{"compound": "SrGe", "space_group": "Cmcm", "method": "DFT (r2SCAN)", "remark": "metallic, and in good metals electrons carry most of the heat", "B/G ratio": 1.31, "longitudinal elastic wave velocity (vl) [km s⁻¹]": 4.29, "transverse acoustic velocity [km s⁻¹]": 2.64, "Debye-averaged speed of sound [km s⁻¹]": 2.91, "Debye temperature (ΘD) [K]": 282, "minimal lattice thermal conductivity (k_min) [W m-1 K-1]": 0.57}
{"compound": "Ru2RhPt6", "space_group": "C2/m", "method": "DFT (r2SCAN)", "remark": "metallic, and in good metals electrons carry most of the heat", "B/G ratio": 2.76, "longitudinal elastic wave velocity (vl) [km s⁻¹]": 4.75, "transverse acoustic velocity [km s⁻¹]": 2.35, "Debye-averaged speed of sound [km s⁻¹]": 2.63, "Debye temperature (ΘD) [K]": 320, "minimal lattice thermal conductivity (k_min) [W m-1 K-1]": 0.87}